* tetragonal Ni₂CuSn in I4/mmm: r²SCAN (remark: without LO-TO splitting) highest-frequency Γ mode without LO–TO splitting 244 1/cm